Calculated properties

orthorhombic FeSb2 (010) (Pnnm), 9.8 Å film by PBE → average nearest-neighbor distance 2.563 Å, slab thickness between the outermost nuclei 8.586 Å, separation of the closest pair of atoms 2.544 Å
rhombohedral ZrRuN2 (11-20) (R-3m), 6.6 Å film by PBEsol → average nearest-neighbor distance 2.098 Å, slab thickness between the outermost nuclei 4.898 Å, separation of the closest pair of atoms 2.071 Å
tetragonal IrPd2NiGe2 (100) (P4/nmm), 3.7 Å film by PBEsol → average nearest-neighbor distance 2.432 Å, slab thickness between the outermost nuclei 2.272 Å, separation of the closest pair of atoms 2.348 Å
rhombohedral CoAgAs4 (11-20) (R-3m), 4.2 Å film by PBE → average nearest-neighbor distance 2.403 Å, slab thickness between the outermost nuclei 2.518 Å, separation of the closest pair of atoms 2.327 Å
ZrGa2-type TiAl2 (010), 12.1 Å film by PBE → average nearest-neighbor distance 2.729 Å, slab thickness between the outermost nuclei 10.33 Å, separation of the closest pair of atoms 2.683 Å
rhombohedral AuCu3O2 (0001) (R-3m), 8.7 Å film by PBEsol → average nearest-neighbor distance 1.881 Å, slab thickness between the outermost nuclei 7.245 Å, separation of the closest pair of atoms 1.807 Å
Pt2SSe3 (P2/m), sheet, 2 layers by r2SCAN+D3(BJ) → average nearest-neighbor distance 2.456 Å, thickness t measured between outermost atomic centres 8.248 Å, average interlayer distance d 5.396 Å
orthorhombic TiSi (100) (Cmmm), 7.3 Å film by PBEsol → average nearest-neighbor distance 2.622 Å, slab thickness between the outermost nuclei 5.491 Å, separation of the closest pair of atoms 2.591 Å
GeSi4C (Imm2), (010) surface, 5.4 Å film by PBEsol → average nearest-neighbor distance 2.146 Å, slab thickness between the outermost nuclei 4.566 Å, separation of the closest pair of atoms 1.883 Å
trigonal ordered GaTe0.5Se0.5 (P-3m1), two-dimensional (2D) nanosheet, 1 layer by PBE+D3(BJ) → average nearest-neighbor distance 2.513 Å, thickness t measured between outermost atomic centres 4.911 Å, unit-cell parameter a 3.926 Å
CdPb3Sn2S6 (Pm) by PBE (remark: doubtful) → average nearest-neighbor distance 2.824 Å
cubic Mo (111) (Im-3m), 4.6 Å film by PBE → average nearest-neighbor distance 2.469 Å, slab thickness between the outermost nuclei 3.119 Å, separation of the closest pair of atoms 2.407 Å
WO2F2 (Pmc21), sheet, 2 layers by rev-vdW-DF2 (remark: doubtful) → average nearest-neighbor distance 1.820 Å, thickness t measured between outermost atomic centres 11.11 Å, average interlayer distance d 7.419 Å
HgS (P63mc), (10-10) surface, 3.6 Å film by PBEsol → average nearest-neighbor distance 2.360 Å, slab thickness between the outermost nuclei 3.651 Å, separation of the closest pair of atoms 2.287 Å
BaSeO4 (Pnma), (100) surface, 13.7 Å film by PBE → average nearest-neighbor distance 1.843 Å, slab thickness between the outermost nuclei 12.02 Å, separation of the closest pair of atoms 1.644 Å
trigonal CoAuAl3 (11-20) (P3m1), 4.1 Å film by LDA → average nearest-neighbor distance 2.430 Å, slab thickness between the outermost nuclei 2.253 Å, separation of the closest pair of atoms 2.376 Å
orthorhombic HfTa2C3 (001) (Immm), 4.8 Å film by PBE → average nearest-neighbor distance 2.210 Å, slab thickness between the outermost nuclei 3.301 Å, separation of the closest pair of atoms 2.149 Å
FeCoNi (Imm2), (010) surface, 5.3 Å film by PBEsol → average nearest-neighbor distance 2.433 Å, slab thickness between the outermost nuclei 3.477 Å, separation of the closest pair of atoms 2.425 Å
monoclinic ScGa2Al3N6 (010) (C2/m), 13.4 Å film by PBE → average nearest-neighbor distance 2.009 Å, slab thickness between the outermost nuclei 11.88 Å, separation of the closest pair of atoms 1.950 Å
orthorhombic InGaAlAs3 (010) (Imm2), 8.2 Å film by PBEsol → average nearest-neighbor distance 2.481 Å, slab thickness between the outermost nuclei 6.785 Å, separation of the closest pair of atoms 2.429 Å
monoclinic AlBP2 (010) (Cm), 5.0 Å film by PBEsol → average nearest-neighbor distance 2.032 Å, slab thickness between the outermost nuclei 4.082 Å, separation of the closest pair of atoms 1.768 Å
rhombohedral InSbSeTe2 (R3m), two-dimensional (2D) nanosheet, 2 layers by PBE+D3(BJ) → average nearest-neighbor distance 2.924 Å, thickness t measured between outermost atomic centres 16.43 Å, average interlayer distance d 9.642 Å
NaAlGe (P4/nmm), (100) surface, 8.3 Å film by PBEsol → average nearest-neighbor distance 2.724 Å, slab thickness between the outermost nuclei 6.254 Å, separation of the closest pair of atoms 2.476 Å
orthorhombic Si2CN4 (100) (Aea2), 11.0 Å film by PBEsol → average nearest-neighbor distance 1.483 Å, slab thickness between the outermost nuclei 9.513 Å, separation of the closest pair of atoms 1.199 Å
rhombohedral ordered InTe0.5Se0.5 (R3m), two-dimensional (2D) nanosheet, 2 layers by PBE+D3(BJ) → average nearest-neighbor distance 2.747 Å, thickness t measured between outermost atomic centres 13.99 Å, average interlayer distance d 8.518 Å
GeBiSbTe4 (Pm), sheet, 1 layer by rev-vdW-DF2 → average nearest-neighbor distance 2.991 Å, thickness t measured between outermost atomic centres 11.29 Å, unit-cell parameter a 4.272 Å, b lattice parameter 7.407 Å
Hf4S3Te3Se2, two-dimensional (2D) nanosheet by PBE → average nearest-neighbor distance 2.648 Å, thickness t measured between outermost atomic centres 3.940 Å, unit-cell parameter a 3.770 Å, b lattice parameter 13.11 Å, avg. distance from Se to its 3 NNs 2.688 Å, avg. distance from Te to its 3 NNs 2.901 Å
L10 NiCu (110), 10.6 Å film by PBE → average nearest-neighbor distance 2.480 Å, slab thickness between the outermost nuclei 8.884 Å, separation of the closest pair of atoms 2.442 Å
B2 NiMn (110) (Pm-3m), 6.1 Å film by PBEsol → average nearest-neighbor distance 2.433 Å, slab thickness between the outermost nuclei 4.153 Å, separation of the closest pair of atoms 2.372 Å
monoclinic CsReN2F2 (001) (C2/c), 9.2 Å film by PBEsol → average nearest-neighbor distance 1.989 Å, slab thickness between the outermost nuclei 8.306 Å, separation of the closest pair of atoms 1.708 Å
monoclinic CoAuC2Se2 (010) (Pc), 5.6 Å film by PBE → average nearest-neighbor distance 1.940 Å, slab thickness between the outermost nuclei 3.883 Å, separation of the closest pair of atoms 1.902 Å
HfO2, (001)-cut slab, about 10 Å thick, with Se for the outermost O by PBEsol → average nearest-neighbor distance 2.182 Å, thickness t measured between outermost atomic centres 10.21 Å, substituent–host NN distance in the slab 2.745 Å